{"formula": "substitutional Cl on the Si site at the Σ3 (111)[1-10] symmetric tilt grain boundary in NiSi2 (fluorite structure)", "case": "one solute per 0.88 nm² of boundary area", "xc": "RPBE", "remark": "not checked against measurements", "energy change on moving the solute from a substitutional site in bulk NiSi2 to the most stable segregation site [eV]": -1.95}